First-principles data

r2SCAN meta-GGA gives Sc1 Si2 Y2 (P4/mbm) a G-modulus of 66 GPa and a Young's modulus of 158 GPa.